Simulation summary

With r²SCAN+rVV10, we obtain for the band of the antisymmetric N-H stretch of NH2 bonded to Ge (one mode per cell) at the reacting site after the step NH3(g) → NH2* + H* (at neighbouring atoms of two dimers in one row (bare Ge and bare Ge)) on clean Si(001)-2×1 (2.4 nm² cell) (remark: the product may have lower forms) a vibrational frequency in the harmonic approximation of 3549 cm-1, an anharmonic wavenumber estimated from a Morse potential of 3389 cm-1 and a harmonic wavenumber after deuteration (H → D) of 2615 cm-1.
With r²SCAN+rVV10, we obtain for an F atom (bonded to Ta, and to Hf of the surface; F-Ta 2.11 Å, F-surface Hf 2.18 Å) of intact adsorbed TaF5 on amorphous HfO2 surface at a coverage of 6.7 OH per nm² (coverage = 0.84/nm2) (remark: one small patch, and a learned potential made the glass) a perpendicular height above the outermost heavy atom of the adsorbate-free substrate of -0.4 Å.
With G0W0@ωB97X-D3(BJ)//ωB97X-D3(BJ), we obtain for gaseous AlMe3(CO) (name: carbonyltrimethylaluminium) an electron binding energy of occupied level 1, numbered downward from the highest with degenerate levels taken together of 9.8 eV.
With PBEsol (partly with r²SCAN force constants) + T-matrix and Boltzmann transport, we obtain for the cobalt interstitial in zinc-blende BAs (q = +1, S = 2/2, without phonon–carrier scattering, n_def = 1×10²⁰ cm⁻³) (remark: the same calculation in r2SCAN missed its lab check on dopants that give free carriers; leaves out scattering by the defect's spin or reorientation; from a small supercell, whose images affect the defect strongly) a LTC at room temperature with a 20 nm boundary MFP of 17.5 W/(m K), a LTC at room temperature with a 100 nm boundary MFP of 43.9 W/(m K) and a LTC at room temperature with a 1000 nm boundary MFP of 85.2 W/(m K).
With PBEsol ΔSCF on r²SCAN+rVV10 geometries, we obtain for a Cl atom (bonded to Zr; one of 4 alike) of intact adsorbed ZrCl4 on amorphous Si2N2O with 1.7 NH2, 3.4 OH and 3.4 NH per nm² (coverage 0.85 per nm²) (remark: its lab check passed, but had no case like this; one small patch, and a learned potential made the glass; the surface is metastable, as it has a lower form) a BE(Cl 2p3/2) relative to E_vac of the surface prior to adsorption (single-line experimental calibration) of 203.64 eV.
With TASK on r²SCAN geometries, we obtain for In2O3 (Ia-3) with Ta on 1.56% of the In sites (4.8×10²⁰ cm⁻³) (periodic array of neutral dopants, site beside 6 O, at the undoped r2SCAN lattice, site symmetry 2, no spin-orbit coupling) (remark: the same calculation in HSE06 missed its lab check; another form is close in energy, and other methods may prefer it) a calculated band-gap change ΔEg for jellium electron doping of the pure host to the same carrier concentration of -0.051 eV, an optical band gap widening (undoped host, same electron concentration, jellium background) of 1.086 eV, an optical mass m_opt with the donors replaced by host atoms and jellium at the same free-electron count of 0.395 m_e and a bare plasma energy of the jellium-doped host at the same electron density of 1.83 eV.
With r2SCAN, we obtain for a Zn atom (bonded to 4 O; to 5 O without the defect; 2.51 Å from the defect) at interstitial H (charge -1; as a hydroxyl; nearest metals Zn at 2.5 Å, In at 2.5 Å, Zn at 2.5 Å, In at 2.6 Å and Zn at 2.6 Å) in a-InGaZnO4 model prepared by cooling at 3 K/ps (remark: not checked against measurements; a learned potential made the glass; it may ionize in a larger cell; metals trap two of the electrons, and in HSE06 such forms are almost never as stable as charge +1; includes a lasting rearrangement of the glass; without the cell's charged background, about 0.2 eV higher per unit of positive charge; with the core hole its sign may differ) a Zn 1s binding energy shift in the initial-state approximation, relative to the Zn mean in the pristine film of 0.27 eV and a defect-induced initial-state shift in the Zn 1s binding energy of the same atom of 0.10 eV.
With HSE06, we obtain for Ga on Zr's site next to a vacancy of O in monoclinic ZrO2 (space group P21/c) (charge 0, spin 1/2, on the O site with 3 Zr at a mean 2.09 Å, about C1 symmetry, nucleus: O with 3 Zr at 2.06 to 2.17 Å, 4.58 Å from the atom with the most spin) (remark: this charge is never the stable one) a smallest-magnitude principal value of the ¹⁷O hyperfine tensor of -6.53 MHz, a ¹⁷O HFC principal value Aii (second largest in magnitude) of -6.97 MHz, a ¹⁷O principal hyperfine coupling constant (largest in magnitude) of -21.4 MHz and an A_iso^core(¹⁷O) of 3.45 MHz.
With r²SCAN with HSE06 band edges, we obtain for bromine replacing fluorine in alpha-CaF2 (remark: a charge may not be stable) a zero-phonon energy for electron capture at a centre of charge +1 of 7.24 eV, a lattice relaxation energy for electron capture by the +1 charge state of 1.87 eV, a mean phonon energy of the q → q − 1 electron-capture transition with q = +1 of 45 meV, a lower-bound Huang-Rhys factor for capture of an electron by the defect with charge +1 of 41.9, a classical electron capture barrier ΔEb (initial charge +1) of 3.85 eV and a 300 K emission peak width (FWHM) for capture of a CBM electron by the +1 charge state of 0.81 eV.
Calculations on W on Ti's site in rutile TiO2 (space group P42/mnm) (charge 0, spin 1, about Cs symmetry, nucleus: O with 2 Ti at 1.96 to 2.02 Å and 1 W at 1.98 Å, 3.47 Å from the atom with the most spin, mean of 2 alike) with PBEsol on HSE06 geometries yield a ¹⁷O A_iso of 0.58 MHz, an anisotropic part b of the ¹⁷O hyperfine interaction (A∥ = a_iso + 2b) of -2.41 MHz, a quadrupolar coupling constant χ of oxygen-17 of -1.32 MHz and an integrated spin magnetization in the atom's Voronoi volume of 0.038 electrons.
With r²SCAN+rVV10, we obtain for ruthenium cluster (4 atoms) on SiO2 (α-cristobalite, (101) surface, 4.9 NH2 per nm²) (remark: the surface is metastable, as it has a lower form; this method missed its lab check; reactions weren't searched for, so a lower one may exist) a relative energy of the surface-bond-cleaving geometry versus the lowest-lying intact geometry of -1.47 eV.
With LDA, we obtain for wurtzite AlN with 2.08% Ti on the cation sublattice and 2.08% C on the anion sublattice (no applied stress, one quasirandom Al47TiCN47 supercell, single-domain homogeneous reversal by way of the h-BN-type structure) (remark: not checked against measurements) an activation barrier for ferroelectric switching of 182.0 meV per formula unit, an energy offset of the reversed-polarization state from the starting state, without dopant migration of 7.6 meV per formula unit and a spontaneous polarization Ps (half the switched charge along c) of 135.0 μC/cm2.
Calculations on the cleavage of the Si–N bond of the silicon nitride cluster model Si(NHSiH3)F2-NHSiH3 by HF in aqueous solution (3 additional explicit H₂O, etchant at 1 mol L⁻¹, associative reaction path) with PBE0-D3(BJ)/SMD//B3LYP-D4 (remark: this method missed its lab check) yield a ΔG‡ for Si-O bond formation via TS3 measured from the separated reactants at 25 °C of 21.3 kJ mol⁻¹ and a Gibbs energy ΔG at 25 °C of the third intermediate (an adduct) referenced to infinitely separated reactants of 4.8 kJ mol⁻¹.
With rev-vdW-DF2, we obtain for Ga_Ta in ε-TaN(10-11) (N termination, site depth 3.7 Å) a vertical position of Ga above the clean surface's outermost atoms of -3.67 Å, a distance of Ga from the ideal lattice position of 0.05 Å, a shortest Ga–N distance of 2.14 Å, a partial charge on Ga from Bader analysis of 1.48 e and a maximum atomic displacement d_max in the host of 0.04 Å.
Calculations on an aluminum vacancy defect in rhombohedral LaAlO3 (total magnetic moment 1 μB for q = -2 and 0 μB for q = -3) with DD-r²SCAN + one-dimensional multiphonon theory with HSE06 coupling (remark: one charge is never the lowest (negative U); the carrier changes its orbital on the way; from an extrapolated curve; near or past the s-wave limit, so it only shows fast capture; such values missed their lab check badly, and real capture can be far faster) yield a hole-capture cross section of the -3 charge state at room temperature, direct multiphonon process of 1.3e-13 cm².
With harmonic transition-state theory on r²SCAN+rVV10//rev-vdW-DF2, we obtain for the step in which adsorbed Hf(NH2)Cl and adsorbed H react to give adsorbed Hf(NH2) and adsorbed HCl on Hf/N-terminated HfN(100) (remark: the same calculation in rev-vdW-DF2 missed its lab check on barriers; the saddle is only one stage's, and another may be higher; freeing the products takes more than this barrier; DFT didn't follow the whole path; a reactant or product has no intact minimum) a log10(kf/s⁻¹) at 200 °C, per site at unit coverages of -29.7, a log10(kf/s⁻¹) at 300 °C, per site at unit coverages of -22.1 and a log10(kf/s⁻¹) at 400 °C, per site at unit coverages of -16.7.